We ran r2SCAN on Y₃RhAg₂In₃ in P-62m and found that its ΔE_f is -0.6 eV per atom.